Computed values

We ran Stillinger-Weber (force field) on CdHgSTe [Pmm2] (under biaxial strain of +1.6% in the (001) plane) and found that its energy relative to the unstrained cell is 2.777 meV/atom and its mean in-plane stress, positive in tension is 0.962 GPa. We ran GGA-PBEsol on Cd2Hg3S3Se2 [Imm2] (+1.2% biaxial strain in the (001) plane) and found that its energy relative to the unstrained cell is 0.973 meV/atom and its mean in-plane stress, positive in tension is 0.489 GPa. When Y2SSe2 [Immm] (+3% biaxial strain in the (100) plane) is calculated with WC, the energy relative to the unstrained cell is 16.22 meV/atom and the mean in-plane stress, positive in tension is 3.191 GPa. When Ga₃BP₄ [R3m] (uniaxial strain ε = -1% along [0001]) is calculated with rVV10, the energy relative to the unstrained cell is 1.143 meV/atom and the uniaxial stress, positive in tension is -1.911 GPa.